Calculated properties

Compound; Space group; System; Method; Remark; Result
antipolar orthorhombic HfO2 (space group Pbca) with substitutional tungsten at 6.25% of cation sites and charge-compensating vacancies at 3.12% of cation sites; -; stress-free, one quasi-random Hf29W2O64 cell; r2SCAN meta-GGA; not checked against measurements; calculated band gap E_g (counting any defect levels) 3.0 eV
monoclinic HfO2; P21/c; Sn on Hf's site, net spin 0 μB at charge 0 and 1 μB at charge -1; HISS; one charge is never the lowest (negative U); "ΔQ in the one-dimensional configuration coordinate diagram (0/-1) 2.22 amu^½ Å; largest atomic displacement between the 0 and -1 charge states 0.22 Å"
amorphous SiOCN with 11% H (modelled as Si40O40N18C10H14); -; one triplet O2 molecule, at one cell's lowest site, centred 2.77 Å from the nearest atom of the undisturbed glass, closest contact O to H 2.52 Å; r2SCAN+rVV10; "not checked against measurements; the glass is a bond-switching model; the search can miss sites where the gas takes an electron or reacts"; "dissolution energy (referenced to the free gas, negative if favorable) -0.30 eV; zero-point correction to the dissolution energy 0.02 eV"
clean (0001) surface of ruthenium; -; "reaction Hf(NMe2)4 → Hf(NMe2)3* + NMe2* (Hf(NMe2)4 = tetrakis(dimethylamido)hafnium) at a full inhibitor layer of butanal (bound by butanal → C4H7O* + ½ H2; 3.8 per nm²), less one molecule per cell,, 1.57 nm² cell, gas at 10 Pa"; transition-state theory on rev-vdW-DF2//r2SCAN+rVV10; "not checked against measurements; a higher saddle may lie on the way; the inhibitors move aside, over an unknown barrier; with estimated vibrations"; log10[k(250 °C)/s⁻¹] for the adsorbed precursor state reacting 12.5
aqueous conversion of [WO(C2H2O3)(OH)2(H2O)] (distorted octahedral, singlet, ligand bound by 1 alcohol O and 1 carboxyl O) to [WO2(C2H3O3)(OH)(H2O)] (octahedral, singlet, ligand bound by 1 alcohol OH and 1 carboxyl O, protonated at coordinated alcohol O); -; "balanced by liquid water; ligand, in any protonation state: glycolate"; ωB97M-V/SMD//B3LYP-D4 with no outer waters; not checked against measurements; Gibbs energy change under standard-state conditions at 25 °C 10.5 kJ/mol
gas-phase electron-impact dissociative ionization CuBr + e⁻ → Cu⁺ + Br + 2e⁻; -; -; ωB97M-V//ωB97X-D3(BJ); "not checked against measurements; includes a large, rough spin-orbit shift"; 0 K thermochemical threshold energy 10.96 eV
a-Si3N4 with 4.3 NH2/nm² and 4.3 NH/nm²; -; "(1-ethyl-1,4-cyclohexadiene)(ethylbenzene)ruthenium adsorbed on a full inhibitor layer of butanal (bound by butanal → C4H8O*; 0.9 per nm²), 1.16 nm² cell"; r2SCAN+rVV10; "one patch of a glass that a learned potential made; the slab has a lower form"; "shortest distance from the molecule's H to the surface's Si 2.83 Å; precursor Ru height above the top non-hydrogen atom of the undisturbed layer -1.5 Å; total Bader charge of the adsorbed molecule 0.00 e"
gaseous RhHF2; -; name: difluorohydridorhodium; CCSD(T)//ωB97X-D3(BJ); not checked against measurements; "vertical ionization potential 10.84 eV; ionization energy (adiabatic) 10.68 eV; vertical electron affinity (VEA) 2.74 eV; adiabatic electron affinity (AEA) 2.99 eV; anion vertical detachment energy 3.28 eV"
diamond cubic Si; #227; N substitutional complexed with a Zn substitutional, charge 0, spin 1/2, about Cs symmetry, nucleus: Si with 4 Si at 2.36 to 2.38 Å, 2.36 Å from the atom with the most spin, mean of 2 alike; DD-PBE0 on HSE06 geometries; -; Voronoi spin population of the atom 0.042 electrons
CH3CH(CH3)NCH adsorbed on Al/Ni-terminated NiAl(110); -; -; rev-vdW-DF2; -; "minimum bond length from adsorbed-species carbon to surface nickel 1.97 Å; minimum bond length from adsorbed-species carbon to surface aluminum 2.25 Å; minimum bond length from adsorbed-species nitrogen to surface aluminum 1.93 Å; minimum bond length from adsorbed-species nitrogen to surface nickel 2.04 Å; longest intra-adsorbate C-N bond length 1.49 Å; maximum C-C bond length within the adsorbate 1.53 Å"
aqueous oxidation of the Si-Si bond of SiH3-SiH3 (a cluster model of silicon) by H2O2 with HCl; -; 3 further explicit waters, etchant at 1 mol/L, its parts already together, one-step oxidation; LC-ωPBE-D3(BJ)/SMD//B3LYP-D4; this method missed its lab check; "Gibbs free energy barrier at 25 °C (largest rise from the reactants or any preceding minimum) 163.9 kJ/mol; log10 of the reaction rate per bond in 1/s from the Eyring equation at 25 °C with the preassociated etchant complex at 1 M -15.9"
N on O's site in amorphous In-Ga-Zn oxide (In:Ga:Zn = 1:4:1); -; at an O site originally bonded to Ga at 1.81 Å, Ga at 1.87 Å, Zn at 1.94 Å; HISS; "a learned potential made the glass; not checked against measurements, and a related check on crystals missed; a single hole may be bound too weakly; one site in one model"; "E_CBM - E(0/+1) 1.72 eV; E_CBM - E(-1/0) 1.40 eV; E(0/+1) - E_VBM 2.27 eV; E(-1/0) - E_VBM 2.59 eV"